Computed values

Q: What does HSEsol give for Zr2O (Pnnm)?
A: The density of states within about 0.2 eV of the Fermi level is 0.286 states/eV per atom.

Q: What does PBEsol give for the TiTaC2(10-10) surface (P-3m1) (3.6 Å film)?
A: The density of states within about 0.2 eV of the Fermi level is 0.441 states/eV per atom.

Task: estimate the WC result for the Pd2AsTe(11-20) surface (P-6m2) (6.0 Å film).
Answer: density of states within about 0.2 eV of the Fermi level 0.508 states/eV per atom

Task: estimate the PBEsol result for the Zr4BTe4(010) surface (C2/m) (3.7 Å film).
Answer: density of states within about 0.2 eV of the Fermi level 0.784 states/eV per atom

Q: What does HSE06 give for PdZn5 (Amm2)?
A: The density of states within about 0.2 eV of the Fermi level is 0.239 states/eV per atom.

Task: estimate the r²SCAN+SOC result for Gd2B3C2 (Cmmm).
Answer: density of states within about 0.2 eV of the Fermi level 0.261 states/eV per atom, largest spin moment on one atom 6.795 μB and largest orbital moment on one atom, in size 0.008 μB

Q: What does PBEsol give for the Ta5Cu4Ge4(101) surface (I4/m) (10.3 Å film)?
A: The density of states within about 0.2 eV of the Fermi level is 0.481 states/eV per atom.

Task: estimate the PBEsol result for the Co8In(001) surface (I4/mmm) (3.6 Å film).
Answer: density of states within about 0.2 eV of the Fermi level 1.131 states/eV per atom, spin polarisation near the Fermi level -66.26 % and largest spin moment on one atom 1.784 μB

Q: What does r2SCAN give for the Mg4Pt5Al(101) surface (P4/mmm) (8.6 Å film)?
A: The density of states within about 0.2 eV of the Fermi level is 0.287 states/eV per atom.

Task: estimate the LDA result for YPt3As (I4mm).
Answer: density of states within about 0.2 eV of the Fermi level 0.418 states/eV per atom

Q: What does r2SCAN give for the Ca5Pb3(10-11) surface (P63/mcm) (13.0 Å film)?
A: The density of states within about 0.2 eV of the Fermi level is 0.416 states/eV per atom.

Task: estimate the optB88-vdW result for the (110) surface of Hf5NbRu4 (P4/mmm) (9.1 Å film).
Answer: density of states within about 0.2 eV of the Fermi level 0.671 states/eV per atom

Q: What does r²SCAN+rVV10 give for the LaZnNiGe2(100) surface (I-4m2) (4.1 Å film)?
A: The density of states within about 0.2 eV of the Fermi level is 0.362 states/eV per atom.

Task: estimate the LDA result for the Sr5Si4(010) surface (C2/m) (7.2 Å film).
Answer: density of states within about 0.2 eV of the Fermi level 0.648 states/eV per atom

Task: estimate the HSE06 result for Fe5Ga (C2/m).
Answer: density of states within about 0.2 eV of the Fermi level 0.347 states/eV per atom, spin polarisation near the Fermi level -36.63 % and largest spin moment on one atom 2.998 μB

Q: What does r2SCAN give for the AgCu(001) surface (P21/m) (6.0 Å film)?
A: The density of states within about 0.2 eV of the Fermi level is 0.260 states/eV per atom.

Task: estimate the N12 result for the Au4In2Sb(10-11) surface (R-3m) (15.6 Å film).
Answer: density of states within about 0.2 eV of the Fermi level 0.400 states/eV per atom

Task: estimate the BEEF-vdW result for BaZnP (C2/m).
Answer: density of states within about 0.2 eV of the Fermi level 0.265 states/eV per atom

Task: estimate the MGGAC result for HfTiNi2 (R-3m).
Answer: density of states within about 0.2 eV of the Fermi level 0.632 states/eV per atom and mean Fermi velocity 2.478 10⁵ m/s

Task: estimate the LDA result for a (100) slab of Cu8Al (about 8 Å thick ({110} on the underlying cubic axes), with Ni for the outermost Cu) (remark: doubtful).
Answer: density of states within about 0.2 eV of the Fermi level 0.791 states/eV per atom

Task: estimate the HSE06 result for the Nb2WTiC4(11-20) surface (R3m) (7.7 Å film).
Answer: density of states within about 0.2 eV of the Fermi level 0.303 states/eV per atom

Task: estimate the r2SCAN result for Sc3AuAl2 (P4/mmm).
Answer: density of states within about 0.2 eV of the Fermi level 0.619 states/eV per atom

Q: What does r2SCAN give for a two-dimensional (2D) nanosheet of TaPtS2Se2 (Cm) (1 layer)?
A: The density of states within about 0.2 eV of the Fermi level is 0.648 states/eV per atom.

Q: What does HSE06 give for the (110) surface of Zr5Ru4Cu (P4/mmm) (6.8 Å film)?
A: The density of states within about 0.2 eV of the Fermi level is 0.603 states/eV per atom.

Task: estimate the r²SCAN+SOC result for the Sc5Ru4Rh(110) surface (P4/mmm) (9.0 Å film).
Answer: density of states within about 0.2 eV of the Fermi level 0.792 states/eV per atom

Task: estimate the HSE06 result for the (10-11) surface of Ir2Cu3 (R-3m) (6.9 Å film).
Answer: density of states within about 0.2 eV of the Fermi level 0.424 states/eV per atom

Q: What does PBEsol give for the (001) surface of SrPdP (P213) (9.5 Å film)?
A: The density of states within about 0.2 eV of the Fermi level is 0.442 states/eV per atom.

Task: estimate the HSE06 result for PuTe (Fm-3m).
Answer: density of states within about 0.2 eV of the Fermi level 0.535 states/eV per atom, spin polarisation near the Fermi level 74.76 % and largest spin moment on one atom 5.309 μB

Q: What does PBEsol give for the Pd7Cu4In(001) surface (P-1) (13.2 Å film)?
A: The density of states within about 0.2 eV of the Fermi level is 0.502 states/eV per atom.

Task: estimate the HSE03 result for a (11-20) slab of Ta4SnC2P (about 8 Å thick (on the ordered crystal's own axes), with Ge for the outermost Sn).
Answer: density of states within about 0.2 eV of the Fermi level 0.435 states/eV per atom

Task: estimate the r2SCAN result for the LaMn6Sn4Ge2(10-11) surface (P6/mmm) (12.2 Å film).
Answer: density of states within about 0.2 eV of the Fermi level 0.583 states/eV per atom, spin polarisation near the Fermi level -26.07 % and largest spin moment on one atom 4.236 μB

Task: estimate the r2SCAN result for the (110) surface of CaPtAl4 (Cmcm) (4.0 Å film) (remark: doubtful).
Answer: density of states within about 0.2 eV of the Fermi level 0.496 states/eV per atom